First-principles data

We ran LDA+SOC on SnGe [P63/mmc] (remark: doubtful: it includes the strain energy of another functional's geometry) and found that its energy relative to the P2/c phase is 52.08 meV atom⁻¹.
We ran PET-OMAD-S (machine-learned potential) on SiSn [P63/mmc] and found that its energy relative to the P2/c phase is 116.8 meV atom⁻¹.